Compound; Case; Theory; Remark; Solute binding energy relative to a substitutional site in bulk CuAl₂, negative if bound [eV]
W-for-Al substitution at the (101)[010] symmetric tilt grain boundary in the θ phase CuAl₂; replacing aluminum 2.4 Å from the grain-boundary plane, one solute atom for every 0.92 nm²; r2SCAN meta-GGA; "not checked against measurements; a lower structure of the clean boundary exists"; -0.10